Computed values

Within r2SCAN+rVV10, CsSnBrCl2 in I4/mcm is found to have an average net Bader charge per Cs atom of 0.88 e, an average net Bader charge per Sn atom of 1.29 e, an average net Bader charge per Br atom of -0.69 e and an average net Bader charge per Cl atom of -0.74 e.

SrLaMnO$_{4}$ in I4mm, no. 107 was studied in r2SCAN+U, where its average net Bader charge per Sr atom equals 1.59 e, its average net Bader charge per La atom equals 2.10 e, its average net Bader charge per Mn atom equals 1.78 e and its average net Bader charge per O atom equals -1.37 e.